First-principles data

With DFT (PBEsol), we obtain for a 6-atom Mo cluster on bare tetragonal W2N(001), of the β-Mo2N type (remark: the surface is metastable, as it has a lower form; the same calculation in r2SCAN+rVV10 missed its lab check; reactions weren't searched for, so a lower one may exist) an energy of a form that breaks surface bonds, relative to the lowest intact form of -1.55 eV.

With r2SCAN+rVV10, we obtain for molybdenum cluster containing 2 atoms on alpha-cristobalite SiO2(101), single silanol density 4.9 per nm² (remark: this method missed its lab check; reactions weren't searched for, so a lower one may exist) an energy of a form that breaks surface bonds, relative to the lowest intact form of -1.85 eV.

With r2SCAN+rVV10, we obtain for a 5-atom W cluster on TiN(111) terminated by a complete F layer at the positions of the next N layer (remark: an idealized termination; this method missed its lab check; reactions weren't searched for, so a lower one may exist) an energy of a form that breaks surface bonds, relative to the lowest intact form of -6.72 eV.

Calculations on a 6-atom Rh cluster on Si(111), with one CH3 on each top Si atom with r2SCAN+rVV10 (remark: this method missed its lab check; reactions weren't searched for, so a lower one may exist) yield an energy of a form that breaks surface bonds, relative to the lowest intact form of -0.39 eV.